monoclinic CaPt2Zn (C2/m, no. 12), neutral Zn vacancy (VZn) (site 1 of 2), 36 atoms per supercell / HISS / near-Fermi-level density of states (DOS, window half-width ≈ 0.4 eV): 0.294 states/eV per atom
FeAlSi (I4mm) / LDA / near-Fermi-level density of states (DOS, window half-width ≈ 0.4 eV): 0.482 states/eV per atom / spin polarisation near the Fermi level: -25.01 % / maximum atom-resolved spin moment: 0.798 μB
TiP-type ZrP, B dopant on a P site (BP) (site 1 of 2), on 1 of 16 sublattice sites / r2SCAN / near-Fermi-level density of states (DOS, window half-width ≈ 0.4 eV): 0.313 states/eV per atom
CaMnIrGe2 (I-4m2), Ni substituting for Ir, 20% Ni / PBEsol / near-Fermi-level density of states (DOS, window half-width ≈ 0.4 eV): 0.522 states/eV per atom / spin polarisation near the Fermi level: -15.74 % / total magnetization of the cell: 12.62 μB / maximum atom-resolved spin moment: 2.623 μB
CsCl-type CoSi (Pm-3m, no. 221) / r²SCAN+rVV10 / near-Fermi-level density of states (DOS, window half-width ≈ 0.4 eV): 0.501 states/eV per atom / spin polarisation near the Fermi level: -64.40 % / maximum atom-resolved spin moment: 0.956 μB
Ti3Ta3GeSi2 (P-62m) / HISS+SOC / near-Fermi-level density of states (DOS, window half-width ≈ 0.4 eV): 0.508 states/eV per atom
triclinic Ge10Si5C (P1, no. 1), neutral Ge vacancy (VGe) (site 4 of 10), 32 atoms per supercell / HISS (remark: doubtful: the average over energy may be far from the value at the Fermi level itself, and can even change the other way) / near-Fermi-level density of states (DOS, window half-width ≈ 0.4 eV): 0.070 states/eV per atom
RuO2 (P42/mnm) / OFR2 / near-Fermi-level density of states (DOS, window half-width ≈ 0.4 eV): 0.661 states/eV per atom
hexagonal Ca6PdSb2 (P-62m, no. 189) / HSE06 / near-Fermi-level density of states (DOS, window half-width ≈ 0.4 eV): 0.461 states/eV per atom
tetragonal Ta2NbAl9 (I4/mmm, no. 139), neutral Al antisite on the Nb site (AlNb), 48 atoms per supercell / r²SCAN+rVV10 / near-Fermi-level density of states (DOS, window half-width ≈ 0.4 eV): 0.241 states/eV per atom
Hf4Zr2GaBi2 (Amm2) / rev-vdW-DF2 / near-Fermi-level density of states (DOS, window half-width ≈ 0.4 eV): 0.413 states/eV per atom
rhombohedral Mg3Ag4Al (R-3m, no. 166) / optPBE-vdW / near-Fermi-level density of states (DOS, window half-width ≈ 0.4 eV): 0.267 states/eV per atom
VMn2Al5 (I4/mmm), neutral Al vacancy (next to 8 Al and 4 V), 32-atom cell / PBEsol / near-Fermi-level density of states (DOS, window half-width ≈ 0.4 eV): 0.521 states/eV per atom / spin polarisation near the Fermi level: -30.55 % / total magnetization of the cell: 18.3 μB / maximum atom-resolved spin moment: 2.269 μB
cubic TiNbCo6 (Fm-3m, no. 225), neutral Co vacancy (VCo), 32 atoms per supercell / r2SCAN / near-Fermi-level density of states (DOS, window half-width ≈ 0.4 eV): 0.728 states/eV per atom / spin polarisation near the Fermi level: -77.33 % / total magnetization of the cell: 17.78 μB / maximum atom-resolved spin moment: 1.511 μB
monoclinic HfTi4NbN6 (Pm, no. 6), Zr dopant on a Ti site (ZrTi) (site 4 of 4), on 1 of 8 sublattice sites / r²SCAN+SOC / near-Fermi-level density of states (DOS, window half-width ≈ 0.4 eV): 0.385 states/eV per atom
TaO (Pm-3m) / PBEsol / near-Fermi-level density of states (DOS, window half-width ≈ 0.4 eV): 0.324 states/eV per atom